According to transition-state theory on rev-vdW-DF2//r²SCAN+rVV10, the reaction Hf(OtBu)4 → C16H35HfO4* + H* (by C-H scission; Hf(OtBu)4 = tetrakis(tert-butoxo)hafnium) at a full inhibitor layer of aniline (bound by aniline → C6H6N* + ½ H2; 1.9 per nm²) on clean ruthenium (0001) surface (A = 1.57 nm², P = 10 Pa) (remark: not checked against measurements; assumes that the H is carried off; with estimated vibrations) has a log₁₀ of the net reaction rate per surface site (s⁻¹) at 150 °C, side reactions ignored of -5.0, a log₁₀ of the net reaction rate per surface site (s⁻¹) at 250 °C, side reactions ignored of -5.2 and a log₁₀ of the net reaction rate per surface site (s⁻¹) at 350 °C, side reactions ignored of -5.2.
According to transition-state theory on optB88-vdW//r²SCAN+rVV10, the reaction [CH3O3S]* + MoO2Cl2 → Cl* + [CH3O3S]MoO2Cl at a full inhibitor layer of methanesulfonic acid (bound by MeSO3H + NH2* → CH3SO3* + NH3; 3.4 per nm²) on amorphous Si3N4 with 4.3 NH2 and 4.3 NH per nm² (1.16 nm² cell, gas at 10 Pa) (remark: not checked against measurements; from a constrained structure, not a true saddle; its edge-sharing tetrahedra may be unusually reactive; one patch of a glass that a learned potential made; the slab has a lower form; with estimated vibrations) has a log₁₀ of the net reaction rate per surface site (s⁻¹) at 250 °C, side reactions ignored of -16.3, a log₁₀ of the net reaction rate per surface site (s⁻¹) at 400 °C, side reactions ignored of -12.8 and a log₁₀ of the net reaction rate per surface site (s⁻¹) at 550 °C, side reactions ignored of -10.6.